r2SCAN gives orthorhombic V4CP2 (space group #55) a ρ_calc of 5.46 g/cm^3, a cohesion energy of 5.54 eV per atom and an electronic DOS g(EF) of 0.532 per eV per atom.